Compound & Space group & Case & Functional & Remark & E$_{form}$ [eV] \\
\hline
hexagonal Ti$_3$GeN$_2$ & P6$_3$/mmc & v$_\text{Ge}^{×}$ defect, 48-atom cell, μ$_i$ = μ$_i$(pure element) & HSE06 & doubtful: it includes the strain energy of another functional's geometry & 1.92 \\
trigonal BaLaPd$_2$As$_2$ & P-3m1 & O$_\text{i}^{×}$ defect, 24-atom cell, μ$_i$ = μ$_i$(pure element) & PBEsol & - & -2.53 \\
TiSnPt2Se8 & P3m1 & neutral Sn-on-Pt antisite (site 1 of 2), 36-atom cell, from the pure elements & r2SCAN+D3(BJ) & - & -0.06 \\
tetragonal LiZn$_2$GaO$_4$ & I-42m & v$_\text{Zn}^{×}$ defect, 32-atom cell, μ$_i$ = μ$_i$(pure element) & PET-OMat-S (machine-learned potential) & - & 5.59 \\